Calculations on a neutral Pt-site vacancy in Ni3PtCoFe3 (Fmmm) (calculated in a cell of 32 atoms) with HSE yield a density of states within about 0.4 eV of the Fermi level of 0.290 states/eV per atom, a spin polarisation near the Fermi level of -32.77 %, a net spin moment of the cell of 55.64 μB and a largest spin moment on one atom of 3.377 μB.
Calculations on an ultrathin sheet of Pt3MnO8 (R-3m) (2-layer-thick film) with GAM (remark: not the ground state) yield an ionization energy of 7.1 eV.
With r2SCAN+SOC, we obtain for TiHf6N7 (R-3) (remark: doubtful) a density of states within about 0.4 eV of the Fermi level of 0.335 states/eV per atom.
With HSE, we obtain for the (010) surface of Ag5Cu4 (Fmmm) (6.1 Å film) a work function of 4.2 eV.
Calculations on PtTi (001) (Pnma) (10.9-Å-thick slab) with GGA-PBEsol yield a density of states within about 0.2 eV of the Fermi level of 0.889 states/eV per atom.
With HSE, we obtain for O-site N (5-fold site) in cesium iodate (Pmn2_1) (on 1 of 18 sublattice sites) a substitution energy of 4.9 eV.
Calculations on Sn2AgAu3 (Cmcm) with r²SCAN yield a density of states within about 0.4 eV of the Fermi level of 0.359 states/eV per atom.
With r²SCAN, we obtain for Al substituting for Ni in Co2NiAg (P4/mmm) (1 in 8) (remark: doubtful) a substitution energy of -1.0 eV.